crystal; symmetry; case; method; remark; result
MoOF4* → MoF4* + O* on Mo(110) precovered with 8.0 O/nm²; -; slab area 1.12 × 10⁻¹⁴ cm² per cell; optB88-vdW//rev-vdW-DF2; "this method puts whole depositions too far uphill; the layer rearranges into a higher form than its reference, and a lower one may exist"; reaction energy E_rxn, non-interacting separate adsorbates -0.67 eV
reaction NH* + O* → OH* + N* on Si-terminated NiSi2(111); -; -; harmonic transition-state theory on RPBE//rev-vdW-DF2; a lower minimum lies just before the saddle; "base-10 logarithm of the per-site forward rate constant in s⁻¹ at 200 °C and unit coverages 13.0; base-10 logarithm of the per-site forward rate constant in s⁻¹ at 300 °C and unit coverages 13.1; base-10 logarithm of the per-site forward rate constant in s⁻¹ at 400 °C and unit coverages 13.1"
SiH3(NEt2) adsorbed on bare anatase TiO2(101); -; intact molecule, surface coverage 0.86 nm^-2; r2SCAN+rVV10; -; "shortest bond from adsorbate N to surface Ti 2.43 Å; maximum adsorption-induced Si–N bond length change 0.077 Å; maximum adsorption-induced C–N bond length change 0.049 Å; maximum adsorption-induced Si–H bond length change -0.014 Å"
the reaction Ta(CH3)4Cl* → Ta(CH3)3Cl* + CH3* on Al-terminated Al3Ta(110); -; -; rev-vdW-DF2; "this method missed its lab check; the barrier may be too low, as DFT didn't follow the whole path"; activation energy (Ea) relative to the adsorbed reactant state 0.05 eV
SiBr3CH3* on Si-terminated TiSi(210) (cell axes b < c < a); -; -; detailed balance with unit sticking on r2SCAN+rVV10//rev-vdW-DF2; the same calculation in rev-vdW-DF2 missed its lab check on binding energies; "log10 k_des (s⁻¹) at 200 °C 9.1; log10 k_des (s⁻¹) at 300 °C 10.3; log10 k_des (s⁻¹) at 400 °C 11.2"
acetic acid adsorbed on Si(100)-(2×1), with one NH2 and one H on each dimer, and every NH2 on the same side of the row; -; coverage 0.85 per nm², reacted: 1 of its O on 1 Si, 1 of its C on 1 Si, inserted into a surface bond, and in the surface 1 Si-Si bond opened; HSE06-D3//r2SCAN+rVV10; "not checked against measurements; other products may be lower"; reactive adsorption energy from the gas (negative if exothermic) -0.90 eV
IGZO; P2/m, monoclinic; Fe_{Ga} center, Ga and Zn ordered in rows, charge 0, spin 5/2, about Cs symmetry, nucleus: O with 1 Ga at 1.87 Å, 2 Zn at 1.98 Å and 1 Fe at 2.17 Å, 2.17 Å from the atom with the most spin; DD-PBE0 on HSE06 geometries; -; "Fermi contact hyperfine coupling a_iso of ¹⁷O -7.41 MHz; ¹⁷O axial hyperfine parameter b with A∥ = a + 2b -2.79 MHz; site spin magnetisation (Voronoi-cell integration) 0.067 electrons"
an isolated pair of neutral Se and In atoms; -; lowest electronic state found, relative to the separate atoms; scalar-relativistic ωB97M-V; not checked against measurements; "pair potential V(r) at r = 0.3 Å 10033.0 eV; pair potential V(r) at r = 0.35 Å 6778.4 eV; pair potential V(r) at r = 0.45 Å 3388.2 eV; pair potential V(r) at r = 0.5 Å 2428.1 eV; pair potential V(r) at r = 0.6 Å 1355.9 eV; pair potential V(r) at r = 0.7 Å 814.0 eV"
amorphous mixed oxide of indium, gallium and zinc in the atomic proportions 1:3:2; -; Ga atom (bonded to 4 O at 1.80 to 1.85 Å), melt-quench model no. 2, without defects; HSE06 on r2SCAN geometries; "such values missed their lab check; a learned potential made the glass"; C_Q(⁷¹Ga) -13.9 MHz
a-SiO2 with a surface OH coverage of 4.1 per nm²; -; "reaction O-[C3H9Si]* + MoO2Cl2 → O-MoO2Cl* + [C3H9Si]Cl at a full inhibitor layer of (dimethylamino)trimethylsilane (bound by SiMe3(NMe2) + H* → SiC3H9* + C2H7N; 2.8 per nm²), less one molecule per cell,, 1.45 nm² of surface per supercell"; r2SCAN+rVV10; "one patch of a glass that a learned potential made; the slab has a lower form"; "Bader charge of the reacting O atom at the transition state -1.52 e; Bader charge of the reacting Si atom at the transition state 2.87 e; Bader charge of the reacting Mo atom at the transition state 2.60 e; Bader charge of the reacting Cl atom at the transition state -0.63 e"
TiN(001)/a-HfO2/TiN(001) stack with 5.2 extra O atoms per nm²; -; "O atom (bonded to 3 Hf at 1.98 to 2.31 Å; 4.9 Å from the defect's centre; 4.4 Å into the amorphous HfO2 from the electrode's outer plane) at an O vacancy (4.2 Å into the amorphous HfO2 from the electrode's outer plane) in a stack"; LAK ΔSCF on r2SCAN geometries; "atoms' shifts narrowly missed their lab check; one small model of the interface; the stack has a lower, rebuilt form; includes a wider rearrangement of the stack; the shift's zero is unsure by a few tenths of an eV"; ΔEB(O 1s) relative to the mean EB 3 to 5.5 Å from the metal in amorphous HfO2 without the defect 0.59 eV
gaseous NiF(dmap); -; name: (1-dimethylamino-2-propoxo)fluoronickel; B2GP-PLYP-D3(BJ)//ωB97X-D3(BJ); "not checked against measurements; an electronic state is unsure"; VIE 9.37 eV
hcp Ru(0001) / I4/mmm Al4Ca(100) junction; -; bottom-up sequence, lattice matching 29:4 (surface cells), largest strain 2.2%, in-plane rotation of close-packed rows 9° per successive crystal; r2SCAN; an idealized interface; "interlayer distance, lower Ru to upper Al4Ca 2.17 Å; shortest cross-interface Ru-Al distance, bottom Ru to top Al4Ca 2.41 Å; shortest cross-interface Ru-Ca distance, bottom Ru to top Al4Ca 2.84 Å"
gas-phase dissociation Mo(NtBu)Cl⁺ → MoCl + NtBu⁺ (rearranged); -; -; ωB97M-V//ωB97X-D3(BJ); not checked against measurements; D(0 K) 3.16 eV
gaseous Ir(CO)(CNMe); -; name: carbonyl(methyl isocyanide)iridium; r2SCAN-D4//ωB97X-D3(BJ); "not checked against measurements; includes a large, rough spin-orbit shift"; vertical first electron affinity 0.59 eV
β-Si3N4 (0001) surface with NH2 and NH densities of 6.0 and 6.0 nm⁻², respectively; -; "reaction N-AlMeCl* + NH3 → N-AlCl(NH2)* + CH4 (co-reactant's ligand exchange; following N-H* + AlMe2Cl → N-AlMeCl* + CH4; the grafted Al is bonded to one N and two NH2 of the surface), slab model with a 1.50 nm² lateral cell"; transition-state theory on rev-vdW-DF2//r2SCAN+rVV10; r2SCAN+rVV10 missed its lab check on barriers; "log10 of the rate coefficient in s⁻¹ for crossing the barrier out of the adsorbed state at 300 °C 1.6; log10 of the rate coefficient in s⁻¹ for crossing the barrier out of the adsorbed state at 400 °C 3.3"